## NiIr2Pt (Pmm2)
r2SCAN results
net magnetization: 0.15 T
spin polarization at the Fermi level: -5 %

## BiOAt (P4/nmm)
r2SCAN+rVV10 results
formation enthalpy: -0.99 eV/atom

## AgPb2TeO6 (R3)
r2SCAN results
average QTAIM atomic volume of Ag: 17.6 Å3
average QTAIM atomic volume of Pb: 20.4 Å3
average QTAIM atomic volume of Te: 9.0 Å3
average QTAIM atomic volume of O: 13.4 Å3

## Y3MnB7 (Cmcm)
r2SCAN results
cell volume per atom: 11.5 Å^3/atom

## NiIr2 (C2/m)
r2SCAN results
C46: 30.3 GPa

## Eu2YbWO6 (C2/m)
r2SCAN+U results
on-site magnetic moment m_Eu: 6.58 μ_B
on-site magnetic moment m_Yb: -0.58 μ_B
on-site magnetic moment m_W: 0.48 μ_B

## Pd9Au2Sb (P4/mmm)
r2SCAN results
DOS at EF with SOC: 0.74 per eV per atom

## Sr6IrPt (Amm2)
r2SCAN+rVV10 results
occupation n_5d per Ir atom: 8.9
EF-referenced center of mass of the occupied Ir 5d partial DOS: -1.69 eV
occupation n_5d per Pt atom: 9.6
EF-referenced center of mass of the occupied Pt 5d partial DOS: -2.87 eV